formula, symmetry, theory, formation energy [eV per atom]
Ge1 Mn2 O6 Rh1, R3, r2SCAN+U, -1.72